DFT results

Si(100)-(2×1):H with one H on each dimer atom, etch step (*Si)2Si(OH)2 + HF(g) → (*Si)SiF(OH)2 + *SiH (HF breaking the Si-Si back bond; once the site has reacted with 1 H2O), A = 1.18 nm² per surface cell
functional: r2SCAN+rVV10
remark: not checked against measurements
pre-reaction adsorption energy, negative for a bound state: -0.45 eV
reaction energy from the separated reactants to the product: -1.32 eV

silanol-terminated SiO2(101) in the α-cristobalite structure, αOH = 4.9 OH/nm² (single silanols only), reaction Mg-O-H* + HfCl4 → Mg-O-HfCl3* + HCl (next cycle's ligand exchange; following O-H* + MgCp2 → O-Mg(C5H5)* + CpH and then O-Mg(C5H5)* + H2O → O-Mg(OH)* + CpH; the grafted Mg is bonded to two O and one OH of the surface), lateral cell area of 1.63 nm²
functional: rev-vdW-DF2//r2SCAN+rVV10
remark: not checked against measurements; other bonds change too; the reference surface relaxed to a lower form
adsorption energy prior to reaction, negative for binding: -1.83 eV
ΔE_rxn from the separated reactants to the separated products: -0.05 eV
reaction energy to the adsorbed product state, referenced to the separated reactants, before desorption: -0.51 eV
ΔE_des of the gaseous product: 0.46 eV